DFT results

According to DFT (r2SCAN), a (1 0 0) slab of layered perovskite Sr2TiO4 (3.9 Å film) has an ionization energy of 4.33 eV.
At the DFT (r2SCAN) level, a (0 1 0) slab of CdHg2S2Se (Cmc21) (10.9 Å film) shows an ionization energy of 5.83 eV.